DFT results

| compound | space group | case | theory | remark | result |
|---|---|---|---|---|---|
| solid Cu(C8H13N2)2 (C8H13N2 has SMILES CN=C(C)C=C1CCC[N-]1) | - | molecular crystal, space group Pbca, 8 formula units per primitive cell, an ordered model of a disordered crystal | rev-vdW-DF2 | - | average copper–nitrogen bond length 1.962 Å; shortest intermolecular H···H distance 2.07 Å; shortest intermolecular carbon–hydrogen contact distance 2.71 Å; shortest intermolecular C···C distance 3.29 Å; shortest intermolecular copper–carbon contact distance 3.81 Å |
| N on O's site in amorphous In-Zn oxide (In:Zn = 1:3) | - | at an O site originally bonded to Zn at 1.95 Å, Zn at 1.98 Å, Zn at 2.01 Å, In at 2.22 Å | HSE06 (relaxed in HSE06) | a learned potential made the glass; not checked against measurements, and a related check on crystals missed; one site in one model | (0/+) CTL below the CBM 0.97 eV; (−/0) CTL below the CBM 1.13 eV; (−/+) CTL above the VBM 0.97 eV; (0/+) CTL above the VBM 1.05 eV; (−/0) CTL above the VBM 0.89 eV |
| amorphous HfO2 surface with an OH density of 6.7 nm⁻² | - | hexamethyldisilazane adsorbed, cell footprint 1.19 nm², gas pressure set to 10 Pa | transition-state theory on r2SCAN+rVV10 | not checked against measurements; one patch of a glass that a learned potential made | log10(θ) at adsorption-desorption equilibrium for the intact molecule, 250 °C, reactions ignored -5.0 |
| adsorbed CH3C(CH)CH2 on Mo(110) | - | - | rev-vdW-DF2 | - | shortest C-Mo distance (adsorbate C, surface Mo) 2.18 Å; shortest H-Mo distance (adsorbate H, surface Mo) 2.04 Å; length of the C–H bond in the adsorbed state 1.15 Å; d_max(C-C) within the adsorbate 1.50 Å |
| SiMe3(NEt2) adsorbed on α-cristobalite SiO2(101) with 4.9 single silanols per nm² | - | intact molecule, surface coverage 0.61 nm^-2 | r2SCAN+rVV10 | - | shortest hydrogen bond donated by surface O-H groups, H···N distance 1.61 Å; maximum adsorption-induced Si–N bond length change 0.051 Å; maximum adsorption-induced C–N bond length change 0.023 Å; maximum adsorption-induced Si–C bond length change -0.010 Å |
| low-density amorphous InGaZnO4 (5.24 g/cm³) | - | O atom (bonded to 1 In, 1 Ga and 1 Zn; 3.64 Å from the defect) at an O vacancy (charge +2; the missing O was bonded to 2 In and 2 Zn; nearest metals Zn at 2.3 Å, In at 2.5 Å, Zn at 3.1 Å, Ga at 3.3 Å and In at 3.3 Å) | LAK on r2SCAN geometries | such values missed their lab check; a learned potential made the glass | ¹⁷O C_Q 5.77 MHz |
| elementary step *NH3 + *O → *NH2 + *OH on the Si-terminated (011) surface of IrSi (b < a < c setting) | - | - | RPBE//rev-vdW-DF2 | not checked against measurements | reaction energy for separately adsorbed reactants and products -1.19 eV |
| gaseous CuH(acac) | - | name: (acetylacetonato)hydridocopper | ωB97M-V//ωB97X-D3(BJ) | - | Cu 3d contribution to the orbital occupied by the extra electron at the optimized anion geometry 59 %; Cu 4s contribution to the orbital occupied by the extra electron at the optimized anion geometry 19 %; H 1s contribution to the orbital occupied by the extra electron at the optimized anion geometry 10 %; O 2p contribution to the orbital occupied by the extra electron at the optimized anion geometry 8 %; r_rms of the extra electron's orbital in the relaxed anion 1.4 Å |
| CaSi | Cmcm | Si-rich by 0.2 at.% | r2SCAN + dilute-defect thermodynamics | this method missed its lab check on diffusion in compounds; a lower path may exist; uses lower magnetic states in which it wasn't relaxed | Ea^eff (V_Si, a axis, 300 °C), formation + migration 6.13 eV; Ea = E_f + Em for diffusion along [100] mediated by Ca antisite-vacancy pairs at 300 °C, effective value 9.96 eV; Ea = E_f + Em for diffusion along [100] mediated by Si antisite-vacancy pairs at 300 °C, effective value 0.99 eV; Q_eff for a-axis diffusion via divacancies at 300 °C, E_f + Em 4.68 eV; apparent activation energy of a-axis diffusion by the Si interstitial mechanism at 300 °C, including defect formation and migration 2.01 eV |
| amorphous HfO2 sandwiched between Ti3AlC(001) electrodes | - | O atom (bonded to 2 Hf at 2.00 to 2.03 Å and 1 Ti at 2.00 Å; 2.8 Å from the defect's centre; 2.0 Å into the amorphous HfO2 from the electrode's outer plane) at an O vacancy (1.8 Å into the amorphous HfO2 from the electrode's outer plane) in a stack | LAK ΔSCF on r2SCAN geometries | atoms' shifts narrowly missed their lab check; one small model of the interface; the stack's own moments are left out; the shift's zero is unsure by a few tenths of an eV | O 1s core-level shift (CLS) referenced to the average binding energy 3 to 5.5 Å from the metal in amorphous HfO2 with the defect absent -0.63 eV |
| hydroxylated monoclinic ZrO2(-111), with 4.5 bridging OH per nm² | - | surface Zr atom (bonded to 6 O, and to S of the adsorbate; 1.2 Å below the adsorbate-free surface's top heavy atom) beside reacted MeSH (split into CH3S (on Zr) and H (on O)), coverage 0.75 per nm² | r2SCAN ΔSCF on r2SCAN+rVV10 geometries | its lab check passed, but had no case like this; its calibration, in a metal, may not carry over; other products may be lower; less sure for a transition metal in a compound | zirconium 3d5/2 ionisation energy referred to the adsorbate-free surface's vacuum level after calibration against a single measured line 186.04 eV |
| the gas-phase ion-pair formation e⁻ + GeH(SiH3) → Ge(SiH3)⁺ + H⁻ + e⁻ | - | - | ωB97M-V//ωB97X-D3(BJ) | not checked against measurements | thermochemical threshold at 0 K 9.55 eV |